Calculated properties

| compound | system | method | remark | log10 of the surface reaction rate constant relative to the adsorbed state, k in s⁻¹, T = 250 °C |
|---|---|---|---|---|
| amorphous HfO$_2$ surface with an OH density of 6.7 nm⁻² | reaction [C4H9S]* + Y(MeCp)3 → MeCp* + [C4H9S]Y(MeCp)2 (Y(MeCp)3 = tris(methylcyclopentadienyl)yttrium) at a full inhibitor layer of butanethiol (bound by BuSH + OH* → C4H9S* + H2O; 3.3 per nm²), less one molecule per cell,, 1.19 nm² cell, gas at 10 Pa | transition-state theory on ωB97M-V//r2SCAN+rVV10 | not checked against measurements; from a constrained structure, not a true saddle; one patch of a glass that a learned potential made; the constraint may raise the top; the products lie above the transition state; with estimated vibrations | -10.2 |
| clean Ru(0001) | reaction Si(OH)(OtBu)3 → Si(OH)(OtBu)2* + OtBu* (Si(OH)(OtBu)3 = tris(tert-butoxy)(hydroxy)silane) at a full inhibitor layer of aniline (bound by aniline → C6H6N* + ½ H2; 1.9 per nm²), 1.57 nm² cell, gas at 10 Pa | transition-state theory on optB88-vdW//r2SCAN+rVV10 | not checked against measurements; from a constrained structure, not a true saddle; the inhibitors move aside, over an unknown barrier; with estimated vibrations | -23.4 |
| amorphous SiO$_2$ surface with an OH density of 4.1 nm⁻² | reaction O-[C10H23Si]* + Hf(NMe2)4 → O-Hf(NMe2)3* + [C10H23Si]NMe2 (Hf(NMe2)4 = tetrakis(dimethylamido)hafnium) at a full inhibitor layer of (dimethylamino)dimethyl(octyl)silane (bound by SiMe2(nOct)(NMe2) + H* → SiC10H23* + C2H7N; 2.8 per nm²), 1.45 nm² cell, gas at 10 Pa | transition-state theory on rev-vdW-DF2//r2SCAN+rVV10 | not checked against measurements; one patch of a glass that a learned potential made; the slab has a lower form; with estimated vibrations | -19.9 |
| clean Cu(100) | reaction [C4H9S]* + Ru(EtCp)2 → EtCp* + [C4H9S]Ru(EtCp) (Ru(EtCp)2 = bis(ethylcyclopentadienyl)ruthenium) at a full inhibitor layer of butanethiol (bound by BuSH → C4H9S* + ½ H2; 5.9 per nm²), 1.01 nm² cell, gas at 10 Pa | transition-state theory on rev-vdW-DF2//r2SCAN+rVV10 | not checked against measurements; a surface atom is drawn up, over an unknown barrier; an inhibitor lifts off the surface, over an unknown barrier; crowded by its periodic images; from a constrained structure, not a true saddle; with estimated vibrations | -31.8 |